r2SCAN gives the 99Ru Mössbauer spectrum of YRu2Zn2B (space group P4/mmm) an isomer shift against Ru metal (Ru) of -0.32 mm/s, a quadrupole coupling (Ru) of 0.93 mm/s, a field gradient Vzz (Ru) of 12.0 ×10²¹ V/m² and a field gradient's asymmetry (Ru) of 0.46.
r2SCAN predicts that 99Ru Mössbauer spectroscopy of La$_{2}$Ru$_{2}$Cu (space group Immm) has an isomer shift against Ru metal (Ru) of 0.05 mm/s, a quadrupole coupling (Ru) of 0.50 mm/s, a field gradient Vzz (Ru) of 6.48 ×10²¹ V/m² and a field gradient's asymmetry (Ru) of 0.98.
r2SCAN gives 99Ru Mössbauer spectroscopy of CoCrRuO$_{6}$ (space group P4$_{2}$nm) an isomer shift against Ru metal (Ru) of 0.02 mm/s, a quadrupole coupling (Ru) of -1.24 mm/s, a field gradient Vzz (Ru) of -16.1 ×10²¹ V/m² and a field gradient's asymmetry (Ru) of 0.97.
r2SCAN gives 99Ru Mössbauer spectroscopy of La$_{2}$RuZn$_{3}$ (space group R$\bar{3}$m) an isomer shift against Ru metal (Ru) of -0.31 mm/s, a quadrupole coupling (Ru) of 0.02 mm/s, a field gradient Vzz (Ru) of 0.27 ×10²¹ V/m² and a field gradient's asymmetry (Ru) of 0.00.